Computed values

| Formula | System | Functional | Remark | ¹⁷O QCC (C_Q) [MHz] |
|---|---|---|---|---|
| amorphous InGaZnO4 with a low mass density of 5.24 g cm⁻³ | O atom (bonded to 1 In, 1 Ga and 1 Zn; 3.82 Å from the defect) at interstitial H (charge -1; as a hydroxyl; nearest metals Ga at 2.3 Å, Zn at 2.6 Å, Ga at 2.7 Å, Ga at 3.0 Å and In at 3.6 Å) | LAK on r2SCAN geometries | such values missed their lab check; a learned potential made the glass; metals trap two of the electrons, and in HSE06 such forms are almost never as stable as charge +1; the sign means little, as η is near 1 | -3.96 |